{"compound": "V4CdO11", "space_group": "#12", "method": "DFT-r2SCAN", "magnetic moment [μB/atom]": 0.0}
{"compound": "Be5HgI12", "space_group": "#23", "method": "DFT-r2SCAN", "magnetic moment [μB/atom]": 0.0}